Simulation summary

According to r2SCAN+rVV10, the band of the skeletal bend at Mo bonded to Cl and five O (mixed with the antisymmetric Zr-O stretch of O bonded to Mo and two Zr; one mode per cell) at the reacting site after the step O-H* + MoO2Cl2 → O-MoO2Cl* + HCl on hydroxylated monoclinic ZrO2(001), with 7.5 bridging OH per nm² (1.1 nm² cell) (remark: the product may have lower forms; less sure, as it couples to atoms that were held) has an assigned motion's contribution to the vibrational band of 29 %. According to PBE0-D3(BJ) on r2SCAN+rVV10 geometries, the reaction Si-O + H2S → Si-SH + H-O of one molecule with one Si-O bond in F-doped silicon oxide (SiOF) with 7 at.% F (amorphous Si₃₆F₈O₆₈ model) (at one 1.62 Å bond picked for a low transition state, with the attacked Si bonded to 1 F and 3 O, and the leaving O to 2 Si at an angle of 122° to the bond) (remark: the same calculation in r2SCAN+rVV10 missed its lab check on reaction energies; the glass is a bond-switching model) has a ΔE_rxn (vs. free molecule + empty glass, negative = favourable) of 0.61 eV. At the LAK on r2SCAN geometries level, a Ga atom (bonded to 5 O at 1.89 to 2.16 Å) (the higher in coupling of 2 such) in amorphous Ga2O3 (defect-free, quenched sample 6) (remark: such values missed their lab check; a learned potential made the glass) shows a C_Q(⁷¹Ga) of 20.0 MHz. At the rev-vdW-DF2 level, the band of the S-H stretch of weakly hydrogen-bonded SH2 bonded to Zn (the 2nd highest in wavenumber of 4 such; one mode per cell) on cubic (zinc-blende) ZnS(110) with H₂S adsorbed two-thirds molecularly and one-third dissociatively as SH and H, at one molecule per surface Zn site (1.2 nm² cell) shows a mean bond distance of the stretching bonds of 1.378 Å. At the PBEsol ΔSCF on HSE06 geometries level, a Si atom (bonded to 3 Si at 2.34 to 2.38 Å and 1 Sb at 2.62 Å; bonded to the added Sb; 1.0 Å into the Si from the interface) at a Si dangling bond (backed by two O and one Si) with Sb in place of the Si (charge 0; 1.7 Å into the amorphous SiO2 from the interface) in a stack of SiO2 on Si(110) (remark: atoms' shifts narrowly missed their lab check; one small model of the interface; the frozen core made Si's shifts 12% too large in test molecules) shows a Si 2p CLS vs. the average BE inside defect-free Si of -0.20 eV, a Si 2p ΔBE (initial-state part, ref. mean BE inside the Si without the defect) of -0.25 eV and a Si 2p final-state shift, referenced to the mean peak position in the interior of the pristine Si of 0.05 eV. According to r2SCAN, B on Mg's site next to Na on Mg's site in MgO [Fm-3m] (charge 0, atom: B with 3 O at 1.40 to 1.43 Å, 2 Mg at 2.43 to 2.44 Å and 1 Na at 2.44 Å, part of the defect) has a QTAIM atomic charge of B in the ground state of 2.36 e. At the rev-vdW-DF2 on r2SCAN+rVV10 geometries level, the reaction Si-O + HCl → Si-Cl + H-O of one molecule with one Si-O bond in BPSG with an atomic ratio B:P:Si = 3:2:14 (modeled as Si₂₈B₆P₄O₇₅) (at one 1.62 Å bond picked for a low transition state, with the attacked Si bonded to 4 O, and the leaving O to 2 Si at an angle of 137° to the bond) (remark: barely checked against measurements; the glass is a bond-switching model; probably about 0.2 eV too low, to judge by coupled cluster on molecules; a higher saddle may lie on the way) shows an E(TS) − E(free molecule) − E(empty glass) of 0.71 eV and a reaction barrier measured from the molecule's most stable state beside the bond of 1.21 eV. At the ωB97M-V//r2SCAN+rVV10 level, the reaction Zr* + 4 F* + 3 Sn(acac)2(g) → Zr vacancy + ZrF(acac)3(g) + 3 SnF(acac)(g) at a top Zr atom (originally bonded to 6 F; already out on the surface, 6.4 Å from its lattice site) on fluorinated monoclinic ZrO2(-111), with 18.0 F per nm² (in a rebuilt form of the surface, 1.33 nm² cell) (remark: r2SCAN+rVV10 missed its lab check on which materials etch; the surface has many rebuilt forms, and lower ones may exist; the surface is metastable, as it has a lower form) shows a ΔE_rxn per atom removed (overall reaction) of 1.68 eV. According to DD-RSH-CAM, Ba_Al in zinc-blende aluminum phosphide [F4̄3m] (remark: a charge may not be stable; a further charge may be stable; this method missed its lab check) has a q_max (stable charge states) of 3 e. At the r2SCAN+rVV10//rev-vdW-DF2 level, the dissociation of adsorbed Si₃H₈ into adsorbed SiH₃SiH₂SiH₂ and H on PF₃-precovered Ni/Si-terminated NiSi(111) (2.6 PF₃/nm²) (1.16 nm² cell) (remark: the same calculation in rev-vdW-DF2 missed its lab check on clean surfaces' barriers; any barrier to entering the layer is left out) shows a transition-state energy referenced to the vapor-phase reactant of -0.38 eV. At the HSE06 on r2SCAN geometries level, an O atom (bonded to 1 In and 3 Zn; 2.76 Å from the defect) at interstitial H (charge +1; as a hydroxyl; nearest metals Zn at 2.4 Å, Zn at 2.4 Å, Zn at 2.5 Å, In at 2.8 Å and Ga at 2.8 Å) in amorphous In-Ga-Zn oxide (In:Ga:Zn = 1:3:6) (remark: such values missed their lab check; a learned potential made the glass; includes a lasting rearrangement of the glass) shows a nuclear quadrupole coupling constant C_Q of ¹⁷O of -2.28 MHz. At the HSE06 level, Co_C in carbon [Fd3̄m] (net spin 1 μB at charge 0 and 2 μB at charge -1) (remark: such energies were too low in their lab check) shows a photon energy of vertical emission on electron capture at charge 0, if radiative of 1.80 eV, a vertical electron photoionization energy of the defect in charge state -1 of 2.26 eV, a vertical PL energy, valence band hole captured by the defect at q = -1 of 3.03 eV and a vertical photoionization energy for hole emission from charge state 0 of 3.49 eV. According to LAK on r2SCAN geometries, an O atom (bonded to 2 In and 2 Zn; 2.47 Å from the defect) at interstitial H (charge -1; as H on metal; nearest metals Zn at 1.6 Å, In at 2.0 Å, In at 2.7 Å, Zn at 2.7 Å and Zn at 2.8 Å) in a-In-Zn-O (cation ratio In:Zn = 1:1) (remark: such values missed their lab check; a learned potential made the glass; usually not the lowest form at this charge; includes a lasting rearrangement of the glass) has a nuclear quadrupole coupling constant C_Q of ¹⁷O of -1.30 MHz. At the HSE06 on r2SCAN geometries level, an O atom (bonded to 3 In and 1 Zn; 3.58 Å from the defect) at an O vacancy (charge +2; the missing O was bonded to 4 In; nearest metals In at 2.0 Å, In at 2.3 Å, In at 2.3 Å, In at 2.4 Å and Ga at 3.8 Å) in non-crystalline In–Ga–Zn oxide with [In]:[Ga]:[Zn] = 2:3:1 (remark: such values missed their lab check; a learned potential made the glass; includes a lasting rearrangement of the glass) shows a nuclear quadrupole coupling constant C_Q of ¹⁷O of 1.31 MHz. According to LAK on r2SCAN geometries, an O atom (bonded to 3 In and 1 Ga at 1.88 to 2.42 Å) in non-crystalline In–Ga–Zn oxide with [In]:[Ga]:[Zn] = 5:1:3 (defect-free, quenched sample 5) (remark: such values missed their lab check; a learned potential made the glass) has a nuclear quadrupole coupling constant C_Q of ¹⁷O of 2.60 MHz. At the ωB97M-V//ωB97X-D3(BJ) level, gaseous CuCl(NCMe) (name: (acetonitrile)chlorocopper) (remark: not checked against measurements; the ion may have a lower form) shows an EA (adiabatic, to the rearranged anion) of 0.48 eV. At the HSE06 level, Fe on Ga's site next to interstitial N in wurtzite GaN [P63mc] (charge 0, spin 2, about Cs symmetry, nucleus: Ga with 4 N at 1.94 to 1.96 Å, 3.16 Å from the atom with the most spin, mean of 2 alike) shows a CQ(⁶⁹Ga) of -4.90 MHz, a quadrupolar asymmetry parameter ηQ of 0.73, a ∫(ρ↑ − ρ↓) dV over the atom's Voronoi cell of 0.009 electrons, a spin-up minus spin-down s occupation in the atom's PAW sphere of 0.002 electrons, a PAW-sphere p spin population of the atom of 0.004 electrons and a d-projected spin magnetization within the atom's PAW sphere of 0.003 electrons. According to ωB97M-V/SMD//B3LYP-D4, the cleavage of the Ti–O bond of the titanium silicate cluster model Ti(OH)₃-OSi(OH)₃ by OH⁻ in water (3 further explicit waters, etchant at 1 mol/L, hydrolysis) (remark: this method missed its lab check; the vibrations don't confirm a saddle; the metal has fewer neighbors than in many solids, so may react far more easily than its film; the metal may hold too few waters; ωB97M-V's barriers on metals are below measured ones; forms with a further bridge, which can be much lower, were left out) has a gas-phase ΔEel part of the activation Gibbs energy at 25 °C of 63.3 kJ mol⁻¹, a ZPE contribution to ΔG‡ at 25 °C of -7.0 kJ mol⁻¹, a thermal correction to ΔH‡ at 25 °C (ZPE not included) of 0.3 kJ mol⁻¹ and an entropic contribution (−TΔS‡) to the Gibbs free energy of activation at 25 °C of -5.4 kJ mol⁻¹. At the LAK on r2SCAN geometries level, an O atom (neighbours Zn at 1.96 Å (which has 4 O), In at 2.06 Å (5 O), Zn at 2.20 Å (4 O), In at 2.38 Å (6 O); 2.43 Å from the defect) at interstitial H (charge -1; as H on metal; nearest metals Zn at 1.7 Å, Zn at 2.0 Å, In at 2.0 Å, In at 2.8 Å and Zn at 3.3 Å) in a-In-Zn-O (cation ratio In:Zn = 1:2) (remark: such values missed their lab check; a learned potential made the glass; it may ionize in a larger cell; usually not the lowest form at this charge) shows a nuclear quadrupole coupling constant C_Q of ¹⁷O of -3.46 MHz and a ηQ of 0.41. At the r2SCAN level, the (B_Ga–O_As) defect complex in gallium arsenide (charge +1, Cs symmetry, atom: the defect's B, with 1 O and 2 As as neighbours) (remark: the structure may be metastable in r2SCAN) shows an Einstein wavenumber ν̃_E in the stiffest direction with the remaining atoms held fixed of 1029 1/cm, a middle principal Einstein frequency of the atom with the rest of the lattice held fixed of 494 1/cm and a lowest principal Einstein frequency of the atom with the rest of the lattice held fixed of 363 1/cm. At the r2SCAN level, substitutional C on the Sb site at the Sb-core 30° Shockley partial in aluminum antimonide [F4̄3m] (Burgers vector 1/6⟨112⟩, line along ⟨110⟩, glide plane (111), core structure: glide set, with its core atoms paired along the line, one defect per 17.5 Å of line) shows a distance between carbon and its closest atom in the bulk, charge -1 of 2.04 Å and a Lowdin charge of C, bulk defect in charge state -1 of -1.01 e. According to B2GP-PLYP-D3(BJ)//ωB97X-D3(BJ), the gas-phase dissociative electron attachment e⁻ + Mo(CO)5(SMe2) → Mo(CO)4(SMe2)⁻ + CO (remark: not checked against measurements) has a 0 K thermochemical limit for the reaction of 0.36 eV. According to harmonic transition-state theory on r2SCAN+rVV10//rev-vdW-DF2, HCOOH* → COOH* + H* on EtCp-precovered Rh(111) (1.9 EtCp/nm²) (1.57 nm² cell) (remark: the same calculation in rev-vdW-DF2 missed its lab check on clean surfaces' barriers; any barrier to entering the layer is left out; the slab's lower magnetic state isn't used) has a log10 of the reactive sticking coefficient at 300 °C, neglecting site blocking by the layer of -0.3. At the ωB97M-V//ωB97X-D3(BJ) level, the gas-phase reaction e + MgCl(NiPr₂) → Mg(NiPr₂) + Cl⁺ + 2e (remark: not checked against measurements) shows a 0 K thermochemical limit for the reaction of 18.03 eV.